Computed values

[GGA-PBE] Cu6SeS5 [P3m1], V_{Cu}^0 (site 1 of 6), 36-site supercell: electronic density of states near the Fermi level (within about 0.4 eV) = 0.367 states/eV per atom
[GGA-PBE] Co2Si [Pnma]: electronic density of states near the Fermi level (within about 0.4 eV) = 0.981 states/eV per atom, degree of spin polarisation around E_F = -7.70 %, largest single-site spin moment (m_max) = 0.400 μ_B
[GGA-PBEsol] PtCuAl4 [I422]: electronic density of states near the Fermi level (within about 0.4 eV) = 0.355 states/eV per atom
[GGA-PBE] ordered Ge0.25Si0.75 [R-3]: electronic density of states near the Fermi level (within about 0.4 eV) = 0.130 states/eV per atom
[GGA-PBEsol] Ga2AlPSb2 [P3m1], V_{Al}^0, 24-site supercell: electronic density of states near the Fermi level (within about 0.4 eV) = 0.281 states/eV per atom
[r²SCAN] B20 RhGe [P213], neutral Ge-on-Rh antisite, 32-atom cell: electronic density of states near the Fermi level (within about 0.4 eV) = 0.358 states/eV per atom
[GGA-PBEsol] rock-salt scandium(III) nitride [Fm-3m]: electronic density of states near the Fermi level (within about 0.4 eV) = 0.040 states/eV per atom, Voigt–Reuss–Hill shear modulus = 166.5 GPa, VRH-averaged elastic modulus E = 396.7 GPa, elastic modulus C11 = 429.9 GPa, elastic modulus C12 = 106.3 GPa, elastic modulus C44 = 169.8 GPa
[vdW-DF] PbSi3C3Sn, P_{C} (site 1 of 3) in a sheet, P doping level: 8.33%: electronic density of states near the Fermi level (within about 0.4 eV) = 0.151 states/eV per atom
[GGA-PBEsol] HfTa4C5 (tetratantalum hafnium pentacarbide) [C2/m], N_{i}^0, 30-site supercell: electronic density of states near the Fermi level (within about 0.4 eV) = 0.269 states/eV per atom
[r²SCAN] AlGaAsN [Pmm2]: electronic density of states near the Fermi level (within about 0.4 eV) = 0.108 states/eV per atom
[revTPSS] Ti4H5 [P-42m], V_{Ti}^0, 36-site supercell: electronic density of states near the Fermi level (within about 0.4 eV) = 0.518 states/eV per atom
[GGA-PBEsol] RuB2-type osmium diboride, Mn_{Os}, site fraction 1/8: electronic density of states near the Fermi level (within about 0.4 eV) = 0.230 states/eV per atom
[r²SCAN] TaNbVN3 [P3m1]: electronic density of states near the Fermi level (within about 0.4 eV) = 0.114 states/eV per atom
[GGA-PBE] Ba5Al9 [R-3m]: electronic density of states near the Fermi level (within about 0.4 eV) = 0.503 states/eV per atom
[GGA-PBE] Ru2IrCo [P3m1]: electronic density of states near the Fermi level (within about 0.4 eV) = 1.028 states/eV per atom, degree of spin polarisation around E_F = -7.20 %, largest single-site spin moment (m_max) = 1.787 μ_B
[GGA-PBE] Si5C3Ge2 [Cm], neutral C vacancy (site 3 of 3), 30-atom cell: electronic density of states near the Fermi level (within about 0.4 eV) = 0.222 states/eV per atom